Simulation summary

Compound  System  Functional  Remark  Shift of the onset of the O K-edge absorption (relative to the same atom without the defect) [eV]  Shift of the centroid of the O K-edge absorption (relative to the same atom without the defect) [eV]
InGaZnO$_4$ in the amorphous state  O atom (of a hydroxyl; neighbours Zn at 2.00 Å (which has 4 O), Zn at 2.15 Å (4 O), In at 2.18 Å (6 O); H at 0.979 Å; 0.98 Å from the defect) at interstitial H (charge +1; as a hydroxyl; nearest metals Zn at 2.5 Å, Zn at 2.5 Å, In at 2.6 Å, Zn at 2.7 Å and Ga at 3.1 Å)  LAK with a full core hole on r2SCAN geometries  such values missed their lab check; a learned potential made the glass; includes a lasting rearrangement of the glass  1.57  0.94